Simulation summary

Co solute at the Σ9(114)[1-10] STGB in fcc Rh, one solute atom per 1.23 nm²; r²SCAN (remark: not checked against measurements; the host has moments that may be an artifact; the fracture surfaces are metastable); free-surface segregation energy from a substitutional site in bulk Rh (negative if bound) (solute at its most stable site on either fracture surface) -0.38 eV